Calculated properties

With r2SCAN+rVV10, we obtain for monoclinic MgGa₂Te₄ (space group Pc) a formation energy per atom of -0.57 eV atom⁻¹.

With r²SCAN, we obtain for NaBa2La(CN2)4 (space group P422) a shear elastic modulus of 30 GPa and a Young modulus of 78 GPa.

Calculations on orthorhombic MgCdTe₂ (space group Pna2₁) with r2SCAN+rVV10, without spin-orbit coupling, at 300 K yield an electron DOS mass of 0.17 m_0 and a m*_DOS,h of 1.78 m_0.

Calculations on hexagonal Cs₂Co₃Sb₃ (space group P6₃/mcm) with r2SCAN+rVV10 yield a shear elastic modulus of 17 GPa and a Young modulus of 45 GPa.

With r2SCAN+rVV10, we obtain for hexagonal Sn₃Ta₂NbSe₃S₃ (space group P6₃) a net magnetization of 0.00 μ_B/atom.

Calculations on rhombohedral Li₃Mn₃O₈ (space group R3̄m) with r²SCAN yield a ferromagnetic stabilization energy relative to the lowest competing magnetic order of 7 meV per magnetic atom.

Calculations on orthorhombic Ba₂HfTe₄ (space group Pbam) with r2SCAN+rVV10 yield a crystallographic density D_x of 6.09 g/cc, a decomposition energy (negative if stable) of 74 meV/atom and an energy of cohesion of 4.58 eV atom⁻¹.

With r2SCAN+rVV10, we obtain for rhombohedral Sc₂Te₂Se (space group R3̄m) a net magnetization of 0.00 μ_B/atom.